First-principles data

| compound | space group | system | functional | result |
|---|---|---|---|---|
| IrPtSn₄ | P4/mmm | - | r2SCAN+rVV10 | density of states N(E) averaged over approximately E_F ± 0.2 eV 0.224 states/eV per atom |
| VNi₂Zn (1 1 0) surface | P4/mmm | 7.2 Å film | mBEEF | density of states N(E) averaged over approximately E_F ± 0.2 eV 0.904 states/eV per atom |
| Ni₃Sn₂ (101̄1) surface | R3̄m | 13.2 Å film | DFT (LDA) | density of states N(E) averaged over approximately E_F ± 0.2 eV 0.707 states/eV per atom |
| V8Au | I4/mmm | (110) surface, 6.3 Å film | vdW-DF3-opt1 | density of states N(E) averaged over approximately E_F ± 0.2 eV 1.754 states/eV per atom |
| SnTaVS6 | Cm | sheet, 2 layers | rev-vdW-DF2 | density of states N(E) averaged over approximately E_F ± 0.2 eV 0.415 states/eV per atom; spin polarization near E_F 33.00 %; maximum spin magnetic moment on a single atom 0.976 Bohr magnetons |
| SrGe₂P₂ | R3̄m | - | DFT (LDA) | density of states N(E) averaged over approximately E_F ± 0.2 eV 0.068 states/eV per atom |
| MoSi2-type Au₂Al (1 0 0) surface | - | 10.0 Å film | DFT-PBEsol | density of states N(E) averaged over approximately E_F ± 0.2 eV 0.328 states/eV per atom |
| Nb₂W | - | (001) film, about 10 Å thick | DFT (LDA) | density of states N(E) averaged over approximately E_F ± 0.2 eV 1.324 states/eV per atom |